Calculated properties

Rb2BaCd2Se3S (Cm, #8)
functional: AM05
remark: doubtful: it includes the strain energy of another functional's geometry
energy relative to the composition-weighted average of Rb2BaCd2Se4 and Rb2BaCd2S4 in their C2/m forms: 6.256 meV atom⁻¹

yttrium scandium indium nitride Y3Sc4InN8 (R3m, #160), neutral V_Sc (site 3 of 4), 48-atom simulation cell
functional: r²SCAN+D3(BJ)
remark: doubtful: the moment doesn't fit the electron count, so bands are partly filled on this k-mesh
calculated largest gap near E_F: 0.781 eV
calculated energy separation between the highest filled and lowest empty states: 0.000 eV

intermetallic Mg2In7 (P-31m, #162), (10-11) surface, slab thickness = 8.4 Å
functional: r²SCAN
work function φ: 3.93 eV

Zr4C2O (P-1, #2), B_C, substitution level 1/10
functional: HSE
DOS within ~0.4 eV of E_F: 0.236 states/eV per atom

In3GaTeSe2S (Pm, #6)
functional: HSE06+D3(BJ)
directional harmonic mean hole mass ⟨1/m_h*⟩⁻¹: 0.290 m₀

hafnium zirconium niobium nitride Hf6ZrNbN8 (C2, #5)
functional: optB88-vdW
remark: doubtful: it includes the strain energy of another functional's geometry
ΔE_f: -2.06 eV per atom

Cs2AgCoI5Cl (Cm)
functional: r²SCAN
remark: doubtful
average electron effective mass: 1.54 m₀

intermetallic Sr3CaAg4 (P4/mmm, #123), neutral V_Sr (site 2 of 3), 32-atom simulation cell
functional: SCAN+rVV10
DOS within ~0.4 eV of E_F: 0.633 states/eV per atom

CrSeBr (P3m1, #156)
functional: LDA
remark: without LO-TO splitting
highest optical phonon frequency at Γ: 302 cm-1

sodium thallium bromide Na2Tl3Br5, film with its surfaces parallel to the (100) planes, approximately 13 Å thick, indexed in the ordered unit cell, with In on the outermost Tl sites
functional: GGA-PBEsol
EA: 3.32 eV

Pb2SeTe (Pmmn, #59), neutral Pb_Te, 32-atom simulation cell
functional: r²SCAN
average nearest-neighbor outward relaxation at the defect site: 0.002 angstrom
maximum atomic displacement in the host lattice: 0.027 angstrom

intermetallic RhPd2In6 (P-3m1, #164), (11-20) surface, slab thickness = 4.5 Å
functional: MGGAC
remark: doubtful
DOS within ~0.2 eV of E_F: 0.605 states/eV per atom

La2Ir4GaAs3 (P-4m2), neutral La vacancy, 30-atom cell
functional: BEEF-vdW
DOS within ~0.4 eV of E_F: 0.566 states/eV per atom

Ti2RhPtCu2Al2 (P-4m2, #115)
functional: r²SCAN-L
DOS within ~0.4 eV of E_F: 0.561 states/eV per atom

lutetium scandium zinc silicide Lu5ScZn5Si (Cmm2, #35)
functional: MACE-MPA-0 (machine-learned potential)
polycrystalline shear modulus in the Voigt-Reuss-Hill approximation: 32.18 GPa
aggregate Young's modulus Y (VRH): 83.15 GPa
highest Γ-point phonon frequency of the simulation cell: 237.0 cm-1
energy relative to the composition-weighted average of Sc6Zn5Si and Lu6Zn5Si in their Cmmm forms: 2.985 meV atom⁻¹
ν_H: 0.292
longitudinal wave velocity of the polycrystalline aggregate: 3.568 km/s

UPAs (P4/nmm), (100) surface, 3.8 Å film
functional: HSE
remark: doubtful: a missing or small moment may come from starting with too little spin, or none
total magnetic moment per atom: 0.00 Bohr magnetons per atom